{"formula": "cubic zinc hexafluorozirconate", "case": "lattice fixed to that of NiZrF₆", "xc": "MACE-MPA-0 (machine-learned potential)", "longitudinal wave speed c_L in a polycrystal [km/s]": 6.479, "shear sound speed (polycrystalline) [km/s]": 3.197, "Debye temperature Θ_D from the average sound velocity [K]": 419.3}
{"formula": "ZnMgSe₂", "sg": "P3m1", "case": "under uniaxial strain of +1.5% in the [11-20] direction", "xc": "PBE", "lattice constant a [Å]": 4.143, "unit-cell edge length c [Å]": 6.765, "density [g/cm^3]": 4.047, "average nearest-neighbor distance [Å]": 2.513, "shortest Zn–neighbor distance in the first coordination shell [Å]": 2.487, "longest Zn–neighbour distance in the first coordination sphere [Å]": 2.536}
{"formula": "VSn2S6", "case": "sheet, -1% biaxial strain in its plane", "xc": "PBEsol", "remark": "doubtful", "D(E) averaged from about 0.2 eV below to about 0.2 eV above E_F [states/eV per atom]": 0.400}
{"formula": "ScGaBN₃", "sg": "P3m1", "xc": "r²SCAN", "density [g/cm^3]": 4.393, "average nearest-neighbor distance [Å]": 1.783, "lattice constant a [Å]": 3.082, "unit-cell edge length c [Å]": 7.695, "average nearest-neighbor distance at the 4-coordinate Sc site [Å]": 2.021}
{"formula": "ZnCd₂MgTe₄", "sg": "Cm", "case": "(001) biaxial strain, ε = +1%", "xc": "PET-OMAD-S (machine-learned potential)", "cell volume per atom [Å³ per atom]": 32.7}
{"formula": "Ti₄CN₃", "sg": "C2/m", "xc": "PET-OMat-S (machine-learned potential)", "remark": "without LO-TO splitting", "highest-frequency Γ mode without LO–TO splitting [cm^-1]": 671}
{"formula": "SnSeTe", "sg": "P-6m2", "xc": "LDA", "D(E) averaged from about 0.2 eV below to about 0.2 eV above E_F [states/eV per atom]": 0.608}
{"formula": "Cu2WS4", "sg": "P-42m", "case": "+3% biaxial strain in the (001) plane, other dimensions held", "xc": "rev-vdW-DF2", "E_strain [meV per atom]": 14.05, "⟨σ_∥⟩ (tension positive) [GPa]": 3.177}